DFT results

## CsScGeBr6 (space group No. 149), applied [11-20]–[0001] shear of +1.5%
r2SCAN meta-GGA results
mean distance to the nearest neighbour: 2.782 Å
shortest distance from Br to its first shell of neighbours: 2.660 Å
longest distance from Br to its first shell of neighbours: 2.799 Å

## Au2AgZn4 (space group No. 166), same cell size and shape as Au2CuZn4
r2SCAN meta-GGA results
mean distance to the nearest neighbour: 2.553 Å
mean distance from the Ag site to its 14 nearest neighbours: 2.834 Å

## CN (space group No. 58), -4.5% biaxial (010) strain at constant perpendicular cell length
HSE06 hybrid DFT results
mean distance to the nearest neighbour: 1.377 Å
shortest distance from C to its first shell of neighbours: 1.377 Å
longest distance from C to its first shell of neighbours: 1.555 Å

## RbZnSb (space group No. 187), same cell size and shape as KZnSb
HSE06 hybrid DFT results
mean distance to the nearest neighbour: 3.002 Å
mean distance from the Rb site to its 12 nearest neighbours: 3.769 Å

## MgZn4O5 (space group No. 139), +1.5% biaxial (100) strain at constant perpendicular cell length
r2SCAN meta-GGA results
mean distance to the nearest neighbour: 2.143 Å
shortest distance from O to its first shell of neighbours: 2.132 Å
longest distance from O to its first shell of neighbours: 2.192 Å

## Rb2NaZnF6 (space group No. 139), same cell size and shape as K2NaZnF6
DFT (PBEsol) results
mean distance to the nearest neighbour: 2.160 Å
mean distance from the Rb site to its 12 nearest neighbours: 2.935 Å

## In4N3As (space group Pm), on the lattice of In4N3P
r2SCAN meta-GGA results
mean distance to the nearest neighbour: 2.203 Å
mean distance from the As site to its 4 nearest neighbours: 2.514 Å

## AlZrSiN (space group No. 186), same cell size and shape as AlTiSiN
r2SCAN meta-GGA results
mean distance to the nearest neighbour: 2.175 Å
mean distance from the Zr site to its 3 nearest neighbours: 2.386 Å